Computed values

## monoclinic In4GaSb2As3 (Cm)
GGA-PBEsol results
density ρ: 5.654 g cm⁻³
average distance from each atom to its closest neighbor: 2.605 Å
unit cell dimension a: 22.60 Å
cell length b: 4.373 Å
c lattice constant: 6.158 Å
lattice angle β of the conventional cell: 105.7 deg

## monoclinic In2Al3GaN6 (Cm)
GGA-PBE results
density ρ: 5.164 g cm⁻³
average distance from each atom to its closest neighbor: 1.950 Å
unit cell dimension a: 12.16 Å
cell length b: 3.271 Å
c lattice constant: 7.766 Å
lattice angle β of the conventional cell: 104.9 deg

## triclinic NaLi3PbO4 (P-1)
r²SCAN results
density ρ: 5.255 g cm⁻³
average distance from each atom to its closest neighbor: 1.987 Å
unit cell dimension a: 5.559 Å
cell length b: 6.250 Å
c lattice constant: 6.373 Å
average distance between each Na atom and its closest neighbour: 2.270 Å

## monoclinic Pb6Te2SSe3 (Cm)
r²SCAN results
density ρ: 7.596 g cm⁻³
average distance from each atom to its closest neighbor: 2.941 Å
unit cell dimension a: 17.45 Å
cell length b: 4.340 Å
c lattice constant: 11.00 Å
lattice angle β of the conventional cell: 111.9 deg

## trigonal Ga6P5N (P31m)
GGA-PBE results
density ρ: 4.269 g cm⁻³
average distance from each atom to its closest neighbor: 2.212 Å
unit cell dimension a: 6.526 Å
c lattice constant: 6.194 Å
average distance d_avg from P to the 4 nearest atoms: 2.379 Å
average distance d_avg from N to the 4 nearest atoms: 2.025 Å

## antifluorite K2SnCl6
GGA-PBEsol results
density ρ: 2.766 g cm⁻³
average distance from each atom to its closest neighbor: 2.679 Å
unit cell dimension a: 9.945 Å
average distance d_avg from K to the 12 nearest atoms: 3.516 Å
experiment: density 2.71 g/cm³ (cubic), a = 9.98 Å (K2PtCl6 type)

## orthorhombic BaSrZrTiO6 (Pmmm)
r²SCAN results
density ρ: 5.672 g cm⁻³
average distance from each atom to its closest neighbor: 2.169 Å
unit cell dimension a: 4.090 Å
cell length b: 5.735 Å
c lattice constant: 5.741 Å
average distance d_avg from Ba to the 12 nearest atoms: 2.889 Å

## tetragonal Al2AsPO8 (I-4)
GGA-PBEsol results
density ρ: 2.471 g cm⁻³
average distance from each atom to its closest neighbor: 1.636 Å
unit cell dimension a: 7.185 Å
c lattice constant: 14.98 Å
average distance d_avg from As to the 4 nearest atoms: 1.694 Å
average distance d_avg from P to the 4 nearest atoms: 1.535 Å

## orthorhombic AlInAsSb (Pmm2)
GGA-PBEsol results
density ρ: 4.948 g cm⁻³
average distance from each atom to its closest neighbor: 2.581 Å
average distance d_avg from In to the 4 nearest atoms: 2.712 Å
average distance d_avg from Al to the 4 nearest atoms: 2.579 Å

## tetragonal Ag2ReTcO8 (I-4)
GGA-PBE results
density ρ: 5.856 g cm⁻³
average distance from each atom to its closest neighbor: 1.873 Å
unit cell dimension a: 5.540 Å
average distance d_avg from Tc to the 4 nearest atoms: 1.735 Å

## tetragonal K4Mg4SbAs3 (I4mm)
GGA-PBEsol results
density ρ: 2.996 g cm⁻³
average distance from each atom to its closest neighbor: 2.979 Å
unit cell dimension a: 6.497 Å
c lattice constant: 15.76 Å
average distance d_avg from As to the 4 nearest atoms: 2.724 Å
average distance d_avg from Sb to the 4 nearest atoms: 2.884 Å

## monoclinic Nb4TaVC2N4 (Cm)
r²SCAN results
density ρ: 8.838 g cm⁻³
average distance from each atom to its closest neighbor: 2.206 Å
unit cell dimension a: 5.908 Å
cell length b: 5.667 Å
c lattice constant: 7.814 Å
lattice angle β of the conventional cell: 100.9 deg